rev-vdW-DF2 predicts that Ru(10-11) with one top-layer Ru atom replaced by Sb has a height of Sb above the clean surface's top atoms of 0.44 Å, a displacement of Sb from the lattice site of 0.46 Å, a distance from Sb to the nearest Ru of 2.72 Å, a Bader charge of Sb of 0.20 e and a largest displacement of a host atom of 0.09 Å.
rev-vdW-DF2 gives Sb substituted for one N atom in the top plane of the N-terminated ε-TaN(10-11) surface (relaxed Sb position: off-site) (remark: metastable, as the impurity lies lower away from the site) a height of Sb above the clean surface's top atoms of 1.28 Å, a displacement of Sb from the lattice site of 1.29 Å, a distance from Sb to the nearest Ta of 2.72 Å, a Bader charge of Sb of -0.65 e and a largest displacement of a host atom of 0.07 Å.
rev-vdW-DF2 predicts that the Sc-terminated ScSi(010) slab with Sb substituted at one Sc site 2.6 Å below the surface (axes c < a < b) has a height of Sb above the clean surface's top atoms of -2.97 Å, a displacement of Sb from the lattice site of 0.34 Å, a distance from Sb to the nearest Si of 2.64 Å, a Bader charge of Sb of -0.24 e and a largest displacement of a host atom of 0.22 Å.
rev-vdW-DF2 predicts that substitutional Sb at the Ni site 3.3 Å below the Ni/Si-terminated NiSi(010) surface (indices refer to a cell with b < a < c) (remark: metastable, as a structure with a displaced host atom lies over 1 eV lower) has a height of Sb above the clean surface's top atoms of -3.11 Å, a displacement of Sb from the lattice site of 0.23 Å, a distance from Sb to the nearest Si of 2.58 Å, a distance from Sb to the nearest Ni of 2.63 Å, a Bader charge of Sb of 0.08 e and a largest displacement of a host atom of 0.58 Å.
rev-vdW-DF2 gives substitutional Sb at the Ru site 4.2 Å below the Al/Ru-terminated RuAl(110) surface a height of Sb above the clean surface's top atoms of -4.11 Å, a displacement of Sb from the lattice site of 0.12 Å, a distance from Sb to the nearest Al of 2.76 Å, a distance from Sb to the nearest Ru of 2.81 Å, a Bader charge of Sb of -0.60 e and a largest displacement of a host atom of 0.31 Å.
rev-vdW-DF2 gives Sb substituting for one Mo atom at a depth of 3.0 Å in Mo(100) a height of Sb above the clean surface's top atoms of -3.05 Å, a displacement of Sb from the lattice site of 0.02 Å, a distance from Sb to the nearest Mo of 2.77 Å, a Bader charge of Sb of -0.29 e and a largest displacement of a host atom of 0.08 Å.
rev-vdW-DF2 predicts that antimony replacing one molybdenum atom 1.2 Å beneath the silicon-terminated (10-11) face of hexagonal MoSi2 (relaxed Sb position: off-site) (remark: metastable, as the impurity lies lower away from the site) has a height of Sb above the clean surface's top atoms of 0.61 Å, a displacement of Sb from the lattice site of 2.00 Å, a distance from Sb to the nearest Si of 2.65 Å, a distance from Sb to the nearest Mo of 3.21 Å, a Bader charge of Sb of 0.02 e and a largest displacement of a host atom of 0.50 Å.